Calculated properties

Ag3Al4Cu (Pmmm, no. 47) was studied in PET-OMat-S (machine-learned potential), where its modulus of rigidity (Hill average) equals 14.31 GPa, its aggregate Young's modulus Y (VRH) equals 40.74 GPa, its isotropic Poisson ratio (VRH) equals 0.424, its polycrystalline P-wave velocity equals 4.104 km s⁻¹, its transverse elastic wave velocity in the polycrystal equals 1.494 km s⁻¹ and its Debye temperature from elastic constants equals 200.3 K.
Cr3MnO8 (Cm, no. 8) was studied in PET-OMat-S (machine-learned potential), where its modulus of rigidity (Hill average) equals 50.62 GPa, its aggregate Young's modulus Y (VRH) equals 134.5 GPa, its isotropic Poisson ratio (VRH) equals 0.329, its polycrystalline P-wave velocity equals 6.987 km s⁻¹, its transverse elastic wave velocity in the polycrystal equals 3.529 km s⁻¹ and its Debye temperature from elastic constants equals 521.3 K.
Mg2Lu2Pt3 (R-3m) was studied in PET-OMat-S (machine-learned potential), where its modulus of rigidity (Hill average) equals 32.55 GPa, its aggregate Young's modulus Y (VRH) equals 87.48 GPa, its elastic tensor component C11 equals 148.3 GPa, its elastic tensor component C12 equals 83.54 GPa, its elastic tensor component C13 equals 61.03 GPa and its elastic tensor component C33 equals 137.0 GPa.
BaHgZn2 (R3m) was studied in PET-MAD-S 1.6 (machine-learned potential), where its modulus of rigidity (Hill average) equals 16.09 GPa, its aggregate Young's modulus Y (VRH) equals 42.55 GPa, its elastic tensor component C11 equals 67.23 GPa, its elastic tensor component C12 equals 30.24 GPa, its elastic tensor component C13 equals 27.42 GPa and its elastic tensor component C33 equals 57.01 GPa.
Within MACE-MPA-0 (machine-learned potential), CaO5Pb4 (I4/m, no. 87) is found to have a modulus of rigidity (Hill average) of 21.64 GPa, an aggregate Young's modulus Y (VRH) of 56.56 GPa, an elastic tensor component C11 of 66.42 GPa, an elastic tensor component C12 of 25.78 GPa, an elastic tensor component C13 of 44.37 GPa and an elastic tensor component C33 of 103.1 GPa.
Ag2Cu5 (C2/c, no. 15) was studied in EAM (force field), where its modulus of rigidity (Hill average) equals 18.99 GPa, its aggregate Young's modulus Y (VRH) equals 53.92 GPa, its isotropic Poisson ratio (VRH) equals 0.420, its polycrystalline P-wave velocity equals 3.867 km s⁻¹, its transverse elastic wave velocity in the polycrystal equals 1.436 km s⁻¹ and its Debye temperature from elastic constants equals 202.6 K.
La4PdAuSn8 (Cm) was studied in MACE-MPA-0 (machine-learned potential), where its modulus of rigidity (Hill average) equals 30.34 GPa, its aggregate Young's modulus Y (VRH) equals 78.54 GPa, its isotropic Poisson ratio (VRH) equals 0.294, its polycrystalline P-wave velocity equals 3.672 km s⁻¹, its transverse elastic wave velocity in the polycrystal equals 1.982 km s⁻¹ and its Debye temperature from elastic constants equals 217.5 K.
PbPt3Sb2 (Cmcm, no. 63) was studied in MACE-MPA-0 (machine-learned potential), where its modulus of rigidity (Hill average) equals 29.45 GPa, its aggregate Young's modulus Y (VRH) equals 81.00 GPa, its isotropic Poisson ratio (VRH) equals 0.375, its polycrystalline P-wave velocity equals 3.360 km s⁻¹, its transverse elastic wave velocity in the polycrystal equals 1.501 km s⁻¹ and its Debye temperature from elastic constants equals 180.1 K.
Cd3MgS2SeTe (Pm, no. 6) was studied in PET-OMat-S (machine-learned potential), where its modulus of rigidity (Hill average) equals 15.33 GPa, its aggregate Young's modulus Y (VRH) equals 41.28 GPa, its isotropic Poisson ratio (VRH) equals 0.347, its polycrystalline P-wave velocity equals 3.779 km s⁻¹, its transverse elastic wave velocity in the polycrystal equals 1.830 km s⁻¹ and its Debye temperature from elastic constants equals 200.1 K.
Within PET-OMat-S (machine-learned potential), Lu2SeSn (R-3m, no. 166) is found to have a modulus of rigidity (Hill average) of 22.66 GPa, an aggregate Young's modulus Y (VRH) of 60.70 GPa, an elastic tensor component C11 of 80.88 GPa, an elastic tensor component C12 of 50.43 GPa, an elastic tensor component C13 of 51.72 GPa and an elastic tensor component C33 of 102.3 GPa.
Gd3Al5O12 (Ia-3d) was studied in PET-OMat-S (machine-learned potential), where its modulus of rigidity (Hill average) equals 95.57 GPa, its aggregate Young's modulus Y (VRH) equals 240.5 GPa, its elastic tensor component C11 equals 292.0 GPa, its elastic tensor component C12 equals 102.6 GPa, its elastic tensor component C44 equals 96.16 GPa and its isotropic Poisson ratio (VRH) equals 0.258.
Within r2SCAN, Al3AuNb2 (R-3m, no. 166) is found to have a modulus of rigidity (Hill average) of 114.3 GPa, an aggregate Young's modulus Y (VRH) of 279.0 GPa, an elastic tensor component C11 of 306.2 GPa, an elastic tensor component C12 of 78.87 GPa, an elastic tensor component C13 of 94.07 GPa and an elastic tensor component C33 of 355.3 GPa.
Within PET-OMat-S (machine-learned potential), Ni4Sc3Zn2 (C2/m, no. 12) is found to have a modulus of rigidity (Hill average) of 38.01 GPa, an aggregate Young's modulus Y (VRH) of 101.7 GPa, an isotropic Poisson ratio (VRH) of 0.338, a polycrystalline P-wave velocity of 5.025 km s⁻¹, a transverse elastic wave velocity in the polycrystal of 2.485 km s⁻¹ and a Debye temperature from elastic constants of 336.7 K.
Within PET-OMat-S (machine-learned potential), Bi2Pb9Sn (P4/mmm, no. 123) is found to have a modulus of rigidity (Hill average) of 7.58 GPa, an aggregate Young's modulus Y (VRH) of 21.43 GPa, an elastic tensor component C11 of 50.00 GPa, an elastic tensor component C12 of 38.27 GPa, an elastic tensor component C13 of 37.01 GPa and an elastic tensor component C33 of 49.48 GPa.
Within SevenNet-0 (machine-learned potential), CsH5Rb4 (R-3m, no. 166) is found to have a modulus of rigidity (Hill average) of 7.12 GPa, an aggregate Young's modulus Y (VRH) of 18.52 GPa, an elastic tensor component C11 of 24.29 GPa, an elastic tensor component C12 of 10.40 GPa, an elastic tensor component C13 of 11.07 GPa and an elastic tensor component C33 of 25.53 GPa.
BaTeF6 (C2) was studied in PBEsol, where its modulus of rigidity (Hill average) equals 12.57 GPa, its aggregate Young's modulus Y (VRH) equals 33.50 GPa, its isotropic Poisson ratio (VRH) equals 0.333, its polycrystalline P-wave velocity equals 3.271 km s⁻¹ and its transverse elastic wave velocity in the polycrystal equals 1.637 km s⁻¹.